According to transition-state theory on ωB97M-V//r2SCAN+rVV10, the reaction C6H5FN* + H* → FC6H4NH2 at a full inhibitor layer of FC6H4NH2 (bound by FC6H4NH2 + OH* → C6H5NF* + H2O; 3.3 per nm²) on amorphous HfO2 with 6.7×10¹⁴ OH/cm² (1.19 nm² supercell) (remark: r2SCAN+rVV10 missed its lab check on layers' densities and losses; one patch of a glass that a learned potential made; with estimated vibrations) has a common logarithm of the forward-reaction rate coefficient in s⁻¹ at 250 °C of 1.5.
According to transition-state theory on optB88-vdW//r2SCAN+rVV10, the reaction C4H7O2* → C4H7O* + O* at a full inhibitor layer of butanoic acid (bound by nPrCOOH → C4H7O2* + ½ H2; 5.6 per nm²) on clean (100)-oriented TiN surface (1.78 nm² supercell) (remark: r2SCAN+rVV10 missed its lab check on layers' densities and losses; with estimated vibrations) has a common logarithm of the forward-reaction rate coefficient in s⁻¹ at 250 °C of -8.2.